ScTiAu$_{4}$Al$_{2}$ in P4/mmm by vdW-DF3-opt2 -> calculated band-gap energy 0.0 eV
Sc$_{3}$SbBi$_{2}$ in P$\bar{3}$m1 by DFT (PBEsol) -> V/N 26 Å3/atom
Al6PAs5 in C222, -0.75% biaxial strain in the (001) plane by DD-r2SCANH -> calculated band-gap energy 2.2 eV
La$_{4}$RuIrAg$_{2}$ in Pm by PET-OMat-S (machine-learned potential) -> V/N 27 Å3/atom